{"compound": "InBi", "space_group": "F-43m, cubic", "method": "r2SCAN", "mean density of states in a window of roughly ±0.4 eV centred on E_F [states/eV per atom]": 0.090}
{"compound": "ZrTi3Si4", "space_group": "Cm", "system": "+2% uniaxial strain along [100], other dimensions held", "method": "r2SCAN", "softest optical mode frequency at q = 0 (negative if unstable) [1/cm]": 162.8}